C6H9BrN4O [P-1] was studied in r2SCAN+rVV10, where its mean Bader charge on carbon atoms equals 0.32 e, its mean Bader charge on hydrogen atoms equals 0.38 e, its mean Bader charge on oxygen atoms equals -1.24 e, its mean Bader charge on nitrogen atoms equals -0.85 e and its mean Bader charge on bromine atoms equals -0.74 e.